SnMnN2 (P3m1, #156) | rev-vdW-DF2 | net magnetic moment: 0.58 μB/atom
InCrF5 (Immm, #71) | LAK | largest spin moment on one atom: 3.739 μB